- dissociation of SiH₂N(C(CH₃)(NCH₃))(CH₃)* into SiHN(C(CH₃)(NCH₃))(CH₃)* and H* on Ru(101̄5): RPBE//rev-vdW-DF2 (remark: not checked against measurements) reaction energy E_rxn, non-interacting separate adsorbates -0.57 eV
- adsorbate-free Ru(0001) against model SiOCH (methylated a-SiO₂, 2.8 Si-bound CH₃ and 1.4 OH per square nanometre), initial uptake of dicarbonyl(cyclopentadienyl)(ethyl)ruthenium after the inhibitor acetylacetone (enol) (100 Pa; a full layer wherever it stays), at 10 Pa precursor: transition-state theory on rev-vdW-DF2//r2SCAN+rVV10 (no better than guessing on published processes) (remark: this method missed its lab check on sticking probabilities; first steps on ideal surfaces, not a film's selectivity; one patch of a glass that a learned potential made; the slab may have a lower form; this approach missed its lab check on selectivity; uptake on Ru(0001) may be too high) log10 of the relative uptake rate on Ru(0001) versus SiOCH at 150 °C 0.8, log10 of the relative uptake rate on Ru(0001) versus SiOCH at 250 °C -0.5, log10 of the relative uptake rate on Ru(0001) versus SiOCH at 350 °C -1.0
- H-terminated Si(001)-(2×1) except at the reaction site, reaction SiH2Cl* + H* → SiH2* + HCl(g) (elimination from an adsorbed fragment; the group's Cl leaves with the other site's H) at the two atoms of one dimer (Ge-SiH2Cl and Ge-H), A = 2.36 nm² per surface cell: ωB97M-V//r2SCAN+rVV10 (remark: not checked against measurements) overall reaction energy to separated products, best site found 2.15 eV
- gas-phase ion-pair formation e⁻ + tBuI → CH3CICH3⁺ + CH3⁻ + e⁻, parent molecule: tert-butyl iodide: r2SCAN-D4//ωB97X-D3(BJ) (remark: not checked against measurements) E_th (thermochemical, 0 K) 10.56 eV
- gaseous Rh(dmae), name: (2-dimethylaminoethoxo)rhodium: B2GP-PLYP-D3(BJ)//ωB97X-D3(BJ) (remark: a ground state's spin is unsure) triplet energy relative to the singlet (without ZPE) 0.00 eV
- intermetallic RuTi (Pm3̄m), vacancy-assisted W migration, Ti sublattice, paired with V_Ti, rich limits at the elemental references or the onset of spontaneous vacancy formation, other compounds not considered: r2SCAN (remark: this method missed its lab check; diffusion in real samples may be far faster) activation energy for diffusion including vacancy formation in the ruthenium-rich limit 5.64 eV, activation energy for diffusion including vacancy formation in the titanium-rich limit 7.34 eV
- dissociation of SiClOC(CH₃)(CHC(CH₃)(O))* into acac* and SiCl* on Ru/Si-terminated RuSi(110) (CsCl structure), acac: acetylacetonate: harmonic transition-state theory on rev-vdW-DF2 (remark: this method missed its lab check on barriers; no saddle was found on the path) log10 k_fwd (s⁻¹) at 200 °C 6.9, log10 k_fwd (s⁻¹) at 300 °C 8.2, log10 k_fwd (s⁻¹) at 400 °C 9.1, log10 of the reverse rate constant in s⁻¹ at 300 °C, per site at unit coverages 12.0
- AlMe2(OiPr) adsorbed on bare anatase TiO2(101), molecular adsorption, coverage 0.86 nm⁻²: rev-vdW-DF2//r2SCAN+rVV10 (remark: not checked against measurements; counts from the monomer, though the vapour can be largely dimers) adsorption energy E_ads (negative = exothermic) -2.29 eV
- chlorine adatom on the (110) face of RhAl with both aluminum and rhodium in the terminating layer: RPBE//rev-vdW-DF2 (remark: the same calculation in rev-vdW-DF2 missed its lab check) E_ads (negative if bound) -3.00 eV, formation energy referenced to gas-phase HCl and H₂ -0.80 eV
- an extra Bi atom in organosilicate glass (SiCOH) with CH2 as a quarter of its bridges, mean over cells' lowest sites: r2SCAN+rVV10 on r2SCAN geometries (remark: not checked against measurements; the glass is a bond-switching model) E(+2/+1) - E_VBM 0.48 eV, E(+1/0) - E_VBM 1.93 eV, E(0/-1) - E_VBM 4.22 eV
- bare Cu(100), ordered monolayer of the phosphonic acid C4H11O3P (R-PO(OH)2 → RPO3* + H2, R = butyl), 4.51 molecules per nm², 2 per cell: optB88-vdW on rev-vdW-DF2 geometries (remark: this kind of calculation missed its lab check; such changes were mostly too negative; noisy by about 0.05 eV) Φ_coated − Φ_uncoated 0.02 eV
- the aqueous conversion of [Ni(C2H4N4)(OH)(H2O)4]⁺ (octahedral, triplet, ligand bound by 1 ring N, protonated at ring N) to [Ni(C2H3N4)(H2O)5]⁺ (octahedral, triplet, ligand bound by 1 ring N), balanced by liquid water; ligand, in any protonation state: 3-amino-1,2,4-triazole: PBE0-D3(BJ)/SMD//B3LYP-D4 with no outer waters (remark: not checked against measurements) standard Gibbs energy difference (products − reactants) at 25 °C -2.2 kJ mol⁻¹
- aluminium nitride (AlN), antisite N on the Al sublattice (N_Al), N↑ − N↓ equivalent to 1 μB at q = -3 and 0 μB at q = -4, higher-lying local minimum at q = -3: HSE06 (remark: an unsure charge correction; one vibration describes it poorly; such values missed their lab check) S_HR in charge state -3, from the geometry of charge state -4 32, effective phonon energy ħΩ in charge state -3, along the -3/-4 configuration coordinate 46 meV, S_HR in charge state -4, from the geometry of charge state -3 22, effective phonon energy ħΩ in charge state -4, along the -3/-4 configuration coordinate 50 meV, 0 K emission peak width (FWHM) for capture of a VBM hole by the -4 charge state 0.44 eV
- dipolar dissociation (DD) channel e⁻ + S(NH₂)₂ → [NH₂]⁻ + [H₂NS]⁺ + e⁻ (gas phase): B2GP-PLYP-D3(BJ)//ωB97X-D3(BJ) (remark: not checked against measurements) E_th (thermochemical, 0 K) 10.50 eV
- CHNH adsorbate on Pt(111): rev-vdW-DF2 adsorbate net charge from Bader charge analysis 0.00 e, ΔWF on adsorption, 1.29 nm² per adsorbate -0.79 eV, highest harmonic wavenumber of the adsorbate 3395 1/cm
- clean (0001)-oriented α-Al₂O₃ surface, surface Al atom (bonded to 3 O, and to I of the adsorbate; 0.4 Å above the adsorbate-free surface's top heavy atom; one of 3 alike) beside reacted HfI4 (split into HfI3 (on Al and O) and I (on Al)), coverage = 0.73/nm2: r2SCAN ΔSCF on r2SCAN+rVV10 geometries (remark: its lab check passed, but had no case like this; its calibration, in a metal, may not carry over; other products may be lower) Al 2p3/2 core-level binding energy (CLBE, from the surface's pre-adsorption vacuum level, aligned to one measured peak) 79.05 eV
- polar Pca2₁ phase of HfO₂ with 3.12 cat.% Ce, 0 GPa, Hf₃₁CeO₆₄ quasirandom supercell, single configuration: r2SCAN+rVV10 unit-cell dimension a 5.241 Å, lattice constant b 5.032 Å, cell length c 5.058 Å
- free-standing fluorite (Fm-3m) CeO₂(110) slab with 8 cation layers, uncapped, lattice free to relax in plane, pre-relaxation areas: r2SCAN+rVV10 (remark: not checked against measurements; the k-mesh can miss a band edge) electron affinity (EA) based on the bulk conduction band edge, averaged over the top and bottom surfaces 3.34 eV
- one oxygen atom incorporated on the titanium sublattice of Al₃Ti at 4.0 Å below the aluminum-terminated (110) face, O shifts off the site during geometry optimization: rev-vdW-DF2 (remark: this method missed its lab check on pure metals) reaction energy for substituting O for Ti, consuming H₂O(g) and releasing H₂(g) and Ti(s) 1.16 eV
- amorphous HfO₂ with 6.7×10¹⁴ OH/cm², reaction O-H* + HfCl4 → O-HfCl3* + HCl at a full inhibitor layer of bis(dimethylamino)dimethylsilane (bound by SiMe2(NMe2)2 + H* → SiC4H12N* + C2H7N; 1.7 per nm²), 1.19 nm² periodic slab, gas held at 10 Pa: transition-state theory on rev-vdW-DF2//r2SCAN+rVV10 (remark: not checked against measurements; one patch of a glass that a learned potential made; with estimated vibrations) Arrhenius activation energy of the reaction from the adsorbed state at 250 °C 1.43 eV, decadic logarithm of the rate coefficient in s⁻¹ for reaction out of the adsorbed state at 250 °C -0.7, log10 of the reaction probability per surface collision at 250 °C -1.9
- the gas-phase oxidative addition CoCl2 + HCl → CoHCl3: PBE0-D3(BJ)//ωB97X-D3(BJ) (remark: the same calculation in ωB97M-V missed its lab check on activation energies; the saddle lies below the product; spin-contaminated) enthalpy of the doublet transition state relative to the separated reactants at 298 K 195.5 kJ mol⁻¹
- amorphous ternary oxide containing gallium and zinc in a mole ratio of 1 to 2, Ga atom (with a share of the trapped electrons; neighbours O at 1.90, 2.01 and 2.06 Å; nearest metal Zn at 2.57 Å; 1.47 Å from the defect) at an O vacancy (charge 0; the missing O was bonded to 1 Ga and 2 Zn; nearest metals Ga at 1.5 Å, Zn at 1.6 Å, Zn at 2.0 Å, Ga at 3.1 Å and Zn at 3.6 Å): HSE06 on r2SCAN geometries (remark: such values missed their lab check; a learned potential made the glass) gallium-71 quadrupolar coupling C_Q -30.8 MHz, quadrupole asymmetry parameter η 0.10
- amorphous-phase InGaZnO₄, O atom (neighbours In at 2.11 Å (which has 5 O), In at 2.12 Å (5 O), In at 2.13 Å (5 O); 2.77 Å from the defect) at an O vacancy holding one H (charge +1; as H on metal; the missing O was bonded to 1 In, 1 Ga and 1 Zn; nearest metals Ga at 2.0 Å, Zn at 2.0 Å, In at 2.5 Å, Zn at 3.2 Å and In at 3.4 Å): HSE06 ΔSCF on r2SCAN geometries (remark: not checked against measurements; a learned potential made the glass; without the cell's charged background, about 0.2 eV higher per unit of positive charge) O 1s chemical shift in binding energy, referenced to the average of all O sites in the defect-free film 0.07 eV
- indium aluminum nitride (InAl₇N₈) (Cm), interstitial Ar atom (Arᵢ), ordered alloy: r2SCAN with HSE06 band edges (remark: the carriers may be the host's own; a lower state may be missing; the host's gap may be too narrow) E(+1/0) - E_VBM 2.23 eV, E_CBM - E(+1/0) 2.30 eV
- amorphous SiO2 with 4.1 OH per nm², band of the Si-O stretch of OH bonded to Hf and Si (one mode per cell) at the reacting site before the step O-H* + O-HfCl3* → (O)2HfCl2* + HCl (earlier: HfCl4 binds at O-H and loses Cl as HCl), 1.5 nm² cell: PBEsol (remark: not checked against measurements; one small patch, and a learned potential made the glass) IR band intensity per simulation cell (electric field along the surface normal) 16 km/mol
- monoclinic ZrO2(010) between TiN(001) electrodes with 5.5 more O per nm², O atom (bonded to 4 Zr at 2.20 to 2.23 Å; 4.4 Å into the monoclinic ZrO2(010) from the electrode's outer plane) in a stack: r2SCAN ΔSCF (remark: atoms' shifts narrowly missed their lab check; one small model of the interface; the oxide's binding energies are probably too high) O 1s BE (vs. E_F, calibrated to one measured line) 530.59 eV
- gaseous Rh(Me-amd), name: (N,N'-dimethylacetamidinato)rhodium: ωB97M-V//ωB97X-D3(BJ) (remark: a ground state's spin is unsure) 2S+1 (ground state) 1
- Sb on Si sites at the (211) twin boundary in C11b WSi₂, solute coverage of one atom per 0.85 nm²: r2SCAN (remark: not checked against measurements) solute-induced change in the work of separation per solute atom in the Rice-Wang model, lowest-energy site on either fracture surface (negative = embrittling) -2.21 eV, segregation-induced change in ideal work of fracture per unit area, solute at its most stable site on either fracture surface -0.41 J/m^2, surface binding energy of the solute with respect to a substitutional site in bulk WSi₂, most stable site on either fracture surface, negative for binding -3.44 eV
- wurtzite GaN with 12.5% B on the cation sublattice, 0 GPa, Ga₄₂B₆N₄₈ quasirandom supercell, single configuration: LDA (remark: the same calculation in r2SCAN+rVV10 missed its lab check) electronic dielectric constant in the basal plane 5.62, ε_∞,∥ 5.82
- baddeleyite (zirconium oxide), Mg on the Zr site next to an interstitial H atom (Mg_Zr–Hᵢ), charge-state-specific ground-state geometry: HSE06 (remark: the pair may not be bound; not checked against measurements) E(-1/-3) - E_VBM 4.61 eV, pressure dependence of the (-1/-3) level above E_V, d(E_T − E_V)/dP 13 meV/GPa, rate of change with pressure of E_C − E_T for the (-1/-3) level -16 meV/GPa
- single gas-phase pair of neutral Ar and Sb atoms, lowest-energy electronic solution found, vs. two non-interacting atoms: scalar-relativistic MP2 (remark: not checked against measurements) pair potential V(r) at r = 2.6 Å 1.180 eV, pair potential V(r) at r = 2.8 Å 0.646 eV, pair potential V(r) at r = 3 Å 0.341 eV, pair potential V(r) at r = 3.25 Å 0.140 eV, pair potential V(r) at r = 3.5 Å 0.047 eV, pair potential V(r) at r = 3.75 Å 0.006 eV
- structurally distorted (100)-oriented cubic TaN with a bare surface, O atom (in C5H7O; bonded to C, and to Ta of the surface) of reacted acetylacetone (enol) (split into C5H7O (on Ta) and OH (on Ta)), coverage = 0.65/nm2: PBEsol ΔSCF on r2SCAN+rVV10 geometries (remark: not checked against measurements; the thin slab distorts; the surface is metastable, as it has a lower form; the slab is probably too thin, so it may be 0.4 eV off; other products may be lower) core-level O 1s binding-energy shift (relative to O bonded to C in gaseous Hacac, after adding the adsorbate-free surface's work function) -2.19 eV